Simulation summary

Within r2SCAN meta-GGA, an O vacancy near the interface of orthorhombic HfO2(100) on amorphous SiO2 (5.9 Å into the amorphous SiO2 from interface 2, at a site bonded to 2 Si) (remark: one site in one model; a metastable level in HSE06; the same calculation in HSE06 missed its lab check) is found to have a transition level above valence band of orthorhombic HfO2 (+2/+1) of 1.50 eV and a transition level above valence band of orthorhombic HfO2 (+1/0) of 0.05 eV.
Within r2SCAN meta-GGA, H_i near the o-HfO2(100)/a-Al2O3 interface (3.5 Å from interface 1 in a-Al2O3, bonded to 1 O for q = +1 and to 2 Al for q = -1) (remark: one site in one model; its depth differs with its charge; the same calculation in HSE06 missed its lab check) is found to have a transition level above valence band of orthorhombic HfO2 (+1/-1) of 3.27 eV.